Computed values

Crystal	Space group	System	Method	Remark	⁹¹Zr isotropic hyperfine coupling constant [MHz]
m-ZrO<sub>2</sub>	-	H<sub>i</sub>-Y<sub>Zr</sub> complex, charge -1, spin 1/2, about C1 symmetry, nucleus: Zr with 7 O at 2.08 to 2.26 Å, 3.24 Å from the atom with the most spin	PBEsol on HSE06 geometries	hardly checked against measurements for such a metal; this charge is never the stable one; much of the isotropic part may be the PAW potential's error; the isotropic part is numerically unsure by about 3 MHz; the orbital term is left out, and may be large; the isotropic part lacks core polarization	19.5
zircon (ZrSiO<sub>4</sub>)	-	V<sub>O</sub>-Y<sub>Zr</sub> complex, charge 0, spin 1/2, about Cs symmetry, nucleus: Zr with 8 O at 2.11 to 2.28 Å, 3.66 Å from the atom with the most spin	DFT-HSE06	this charge is never the stable one; the isotropic part is numerically unsure by about 3 MHz; the isotropic part lacks core polarization	-15.9
HfZrO4	Pc	Al on Zr's site next to La on Zr's site, polar orthorhombic phase, Hf and Zr in alternate (001) planes, charge -1, spin 1/2, about C1 symmetry, nucleus: Zr with 7 O at 2.06 to 2.22 Å, 2.15 Å from the atom with the most spin	DD-PBE0 on HSE06 geometries	this charge is never the stable one; the isotropic part is numerically unsure by about 3 MHz; the isotropic part lacks core polarization	6.46